Simulation summary

## Ca6SiN2Se (Cmmm)
DFT-r2SCAN results
electronic permittivity by r2SCAN: 8.45

## Cs3OBr (P63/mmc)
r2SCAN+rVV10 with independent particles and HSE06's gap, at 589 nm results
birefringence at 589 nm, if that lies below the direct gap: 0.024
refractive index at 589 nm, if that lies below the direct gap: 1.86

## CsSrCl3 (cesium strontium chloride) (Pnma)
r2SCAN+rVV10 results
lowest optical vibration: 33 cm⁻¹
top vibration frequency: 267 cm⁻¹

## inverse perovskite Sr3SnO
DFT-r2SCAN results
density: 4.84 g/cm³
energy above competing phases: -55 meV/atom
cohesive energy: 3.98 eV/atom
states at Fermi level: 0.00 per eV per atom
lab value: density 4.78 g/cm³ (perovskite type)

## Li3AsSe4 (I-42m)
DFT-r2SCAN results
hydrostatic piezoelectric coefficient: 0.0 pC/N
largest piezoelectric shear coefficient: 13.0 pC/N
largest coupling of a shear thickness vibration: 1.4 %

## RbTaCl6 (F-43m), temperature: 600, doping: 21
DFT-r2SCAN results
conductivity mass with 10²¹ electrons per cm³ at 600 K: 3.85 mₑ
complexity factor with 10²¹ electrons per cm³ at 600 K: 1.1
peak power factor with electrons at 600 K for 10 fs along the best axis: 24.4 μW/(cm K²)
conductivity mass with 10²¹ holes per cm³ at 600 K: 2.75 mₑ
complexity factor with 10²¹ holes per cm³ at 600 K: 2.2
peak power factor with holes at 600 K for 10 fs along the best axis: 39.2 μW/(cm K²)

## NaSn2F5 (I4/mmm)
r2SCAN+rVV10 results
density: 4.76 g/cm³
energy above competing phases: 35 meV/atom
cohesive energy: 4.14 eV/atom
lab value: NaSn2F5 (tetragonal): density 4.24 g/cm³ (293 K)

## dirhodium trioxide(II)
DFT-r2SCAN results
formation energy: -0.89 eV/atom
lab value: Rh2O3 (phase not stated): formation enthalpy -382.39 kJ/mol (298 K)